Simulation summary

Compound	Space group	Case	Functional	Remark	Result
AuTeH	P1̄	Bi_{Te}, substitution level 1/12	HSE06+D3(BJ)	doubtful: it includes the strain energy of another functional's geometry	energy of substitution 0.7 eV
Hf₅Zr₃Pt₂Cu₂	Cm	-	DFT-r2SCAN	-	DOS within ~0.4 eV of EF 0.636 states/eV per atom; Hf₄PtCu–Zr₄PtCu mixing energy (Cmmm endmembers as reference) 2.079 meV per atom
MgAu8Al2	C2/m	(100) surface, 13.8 Å film	DFT-PBEsol	-	E_vac − EF 4.6 eV
Zr₂Rh₂Au	P4/mbm	(100) face, 3.7 Å slab	r2SCAN+SOC	-	DOS within ~0.2 eV of EF 1.204 states/eV per atom